Simulation summary

compound & space group & case & method & remark & specific surface energy [J m⁻²] & experiment \\
\hline
niobium diphosphide & C2/m & (010)-oriented surface, thickness t = 6.5 Å & PBEsol & - & 2.04 & - \\
Ag$_2$Te$_2$Se & C2/m & (100)-oriented surface, thickness t = 13.8 Å & LDA & doubtful: it includes the strain energy of another functional's geometry & 0.52 & - \\
CsIF & I4/mmm & (110) surface, 12.3 Å film & HSE12 & doubtful: it includes the strain energy of another functional's geometry & 0.05 & - \\
YPtNi & P$\bar{6}$2m & (10$\bar{1}$0)-oriented surface, thickness t = 17.6 Å & r2SCAN & - & 1.70 & - \\
TiNb & I4/mmm & (110)-oriented surface, thickness t = 8.2 Å & vdW-DF2 & doubtful: it includes the strain energy of another functional's geometry & 1.64 & - \\
Sr2HgGe & Fm-3m & (110) surface, 13.6 Å film & PBEsol & - & 0.64 & - \\
BaMg$_2$Ag$_2$Ga$_2$ & R$\bar{3}$m & (10$\bar{1}$1)-oriented surface, thickness t = 11.6 Å & optPBE-vdW & doubtful: it includes the strain energy of another functional's geometry & 0.90 & - \\
Zr5Fe4Rh & P4/mmm & (101) surface, 6.2 Å film & PBEsol & - & 2.53 & - \\
BaSr$_4$Zn & P4/mmm & (110)-oriented surface, thickness t = 8.5 Å & r2SCAN & - & 0.38 & - \\
AuCuSn$_3$ & P$\bar{1}$ & (100)-oriented surface, thickness t = 7.7 Å & PET-OMat-S (machine-learned potential) & - & 0.46 & - \\
cesium hexachlorocerate(IV) & P$\bar{3}$m1 & (0001)-oriented surface, thickness t = 12.0 Å & MACE-MPA-0+D3(BJ) (machine-learned potential) & - & 0.16 & - \\
SrMgZn$_2$F$_8$ & Cmmm & (010)-oriented surface, thickness t = 10.6 Å & HISS & doubtful: it includes the strain energy of another functional's geometry & 0.41 & - \\
Sc$_6$Si$_2$C & Fm$\bar{3}$m & (111)-oriented surface, thickness t = 15.0 Å & HSE06 & doubtful: it includes the strain energy of another functional's geometry & 1.16 & - \\
RhO2 & Pa-3 & (110) surface, 10.2 Å film & PBEsol & - & 1.90 & - \\
Sr$_3$ZnIn & Cmcm & (001)-oriented surface, thickness t = 5.6 Å & PET-OMat-S (machine-learned potential) & - & 0.40 & - \\
hcp nickel & P6$_3$/mmc & (10$\bar{1}$1)-oriented surface, thickness t = 7.5 Å & PBEsol & - & 2.41 & Ni (Fm-3m): mean surface energy 1.86 J/m² (in ultra high vacuum or helium) \\